DFT results

(100) TiGa2O5 surface (space group Cmcm), outermost layer TiGa2O5, subsurface TiGa2O5, from the bulk band edges | HSE06 | ionisation energy 7.67 eV
ZnMnSi2O6 (space group C2/c), (010) surface, ending in Zn (out of ZnO2) over 2 O (out of ZnO2) and Mn, from the bulk band edges | r²SCAN+U | ionisation energy 5.87 eV
(01-11) lanthanum oxyselenide surface (space group P-3m1), outermost layer O, subsurface La, from the bulk band edges | r²SCAN | ionisation energy 4.92 eV
(100) Be2Ge2AsP3 surface (space group C2), outermost layer a half-occupied layer of AsP, subsurface BeGe, from the bulk band edges | r²SCAN | ionisation energy 5.54 eV